Simulation summary

We ran PBEsol on a freestanding sheet of H2ZnO2 and found that its softest optical mode frequency at q = 0 (negative if unstable) is 229.9 cm-1.
When Ga4AlN5 in No. 166 is calculated with PET-MAD-S 1.6 (machine-learned potential), the softest optical mode frequency at q = 0 (negative if unstable) is 100.0 cm-1.
When YGaAl2N4 in P2/m is calculated with SevenNet-l3i5 (machine-learned potential), the softest optical mode frequency at q = 0 (negative if unstable) is 80.40 cm-1.
We ran PBE on LaPb2TaO6 in Amm2 and found that its softest optical mode frequency at q = 0 (negative if unstable) is 32.54 cm-1.
When rock-salt TiN in Fm-3m (-3% biaxial strain in the (001) plane) is calculated with GFN1-xTB (tight binding), the softest optical mode frequency at q = 0 (negative if unstable) is 207.3 cm-1.
We ran PET-OMat-S (machine-learned potential) on AlB2-type ZrB2 in P6/mmm (+1.2% uniaxial strain along [11-20]) and found that its softest optical mode frequency at q = 0 (negative if unstable) is 441.2 cm-1.
When Zn2SeS in No. 115 (-1% equibiaxial strain in (001)) is calculated with Stillinger-Weber (force field), the softest optical mode frequency at q = 0 (negative if unstable) is 138.5 cm-1.
We ran r2SCAN on K2PbAs2 in No. 72 and found that its softest optical mode frequency at q = 0 (negative if unstable) is 32.46 cm-1.